Task: estimate the optPBE-vdW result for the (100) facet of BaCaPt (P4/nmm) (11.8 Å thick film).
Answer: density of states within about 0.2 eV of the Fermi level 0.547 states/eV per atom

Task: estimate the DFT-HSE06 result for NbRh8 (I4/mmm).
Answer: density of states within about 0.2 eV of the Fermi level 0.731 states/eV per atom

Task: estimate the SCAN+rVV10 result for Zr4NiZn3 (P4/mmm).
Answer: density of states within about 0.2 eV of the Fermi level 0.803 states/eV per atom

Task: estimate the DFT-PBEsol result for the (10-10) facet of CaMgAl (P-62m) (20.3 Å thick film) (remark: doubtful).
Answer: density of states within about 0.2 eV of the Fermi level 0.626 states/eV per atom

Q: What does DFT-PBEsol give for the (101) facet of palladium(II) selenide (P4_2/mmc) (9.5 Å thick film)?
A: The density of states within about 0.2 eV of the Fermi level is 0.312 states/eV per atom.

Task: estimate the WC result for a (110) film of PdCu4Zn5 (about 8 Å thick, with Cd for the outermost Zn) (remark: doubtful).
Answer: density of states within about 0.2 eV of the Fermi level 0.373 states/eV per atom

Task: estimate the DFT-PBEsol result for the (110) facet of LaPt (Fm-3m) (12.6 Å thick film).
Answer: density of states within about 0.2 eV of the Fermi level 0.546 states/eV per atom

Q: What does AM05 give for the (100) facet of LaNi9In2 (P4/mbm) (4.1 Å thick film)?
A: The density of states within about 0.2 eV of the Fermi level is 1.356 states/eV per atom, the spin polarisation near the Fermi level is -36.80 % and the largest spin moment on one atom is 0.325 μB.